DFT results

Formula	Space group	Case	Method	Remark	Mean spacing of neighbouring layers [Å]
HfTiS$_2$Se$_2$	Pm	-	PBE+D3(BJ)	-	5.818
Hf$_2$ZrS$_4$Se$_2$	C2/m	-	r2SCAN+D3(BJ)	-	5.985
ScVAs$_2$Br$_2$	Pm	-	PBE+D3(BJ)	-	6.098
HfTaTe4	P2/m	-	r2SCAN+D3(BJ)	-	6.798
Sc$_2$Sb$_2$SeTe$_5$	Cm	-	PBE+D3(BJ)	-	10.27
Pt$_3$S$_2$Se$_4$	C2/m	-	rev-vdW-DF2	-	5.076
TaPtS$_3$Se	Pm	-	PBE+D3(BJ)	-	5.712
hafnium tin sulfide (HfSn$_2$S$_6$)	C2/m	-	PBE+D3(BJ)	-	5.808
tantalum niobium sulfide (TaNbS$_4$)	P2/m	-	PBE+D3(BJ)	-	5.748
SnGeSe$_4$	C2/m	-	PBE+D3(BJ)	-	5.941
Zn$_2$Sn$_2$Se$_3$Te$_3$	Cm	-	PBE+D3(BJ)	-	7.285
hafnium zirconium tin selenide (HfZr$_2$SnSe$_8$)	C2/m	-	PBE+D3(BJ)	-	6.042
Ca2CuO2Br2	I4/mmm	sheet, 2 layers	PBE+D3(BJ)	doubtful	8.567
Sb4Se3Te3	Cm	-	r2SCAN+D3(BJ)	-	10.04
hafnium vanadium selenide (Hf$_3$VSe$_8$)	C2/m	-	PBE+D3(BJ)	doubtful	6.027
Bi$_2$Sb$_2$S$_3$Te$_3$	Cm	-	PBE+D3(BJ)	-	9.839
SnGeSSe	Pm	-	rev-vdW-DF2	-	5.555
NbMoS4	C2/m	-	PBE+D3(BJ)	-	5.934
tin platinum selenide (SnPtSe$_4$)	P2/m	-	PBE+D3(BJ)	-	5.354
lithium gallium chloride (LiGaCl$_4$)	C2/m	-	PBE+D3(BJ)	-	5.766
BiInSb2Te6	Cm	-	PBE+D3(BJ)	-	9.959
HfTiSSe3	Pm	-	PBE+D3(BJ)	-	5.907
cadmium zinc chloride (CdZnCl$_4$)	C2/m	-	PBE+D3(BJ)	-	5.804
BiSbTe$_3$	P2$_1$/m	-	PBE+D3(BJ)	-	10.04
molybdenum tin telluride (Mo$_3$SnTe$_8$)	Pm	-	PBE+D3(BJ)	-	13.69
W$_2$Mo$_3$S$_3$Se$_7$	Cm	-	r2SCAN+D3(BJ)	-	6.437
AlB$_3$P$_4$	C2/m	-	rVV10	-	7.159
SnGeBi4Te8	C2/m	-	rVV10	-	14.01
SnPtS$_2$Se$_2$	Pm	-	PBE+D3(BJ)	-	5.338
TiSnS$_2$Se$_2$	Cm	-	r2SCAN+D3(BJ)	-	5.998
WMo$_3$SeTe$_7$	Pm	-	PBE+D3(BJ)	-	13.21
TaWMoS6	Cm	-	r2SCAN+D3(BJ)	-	6.053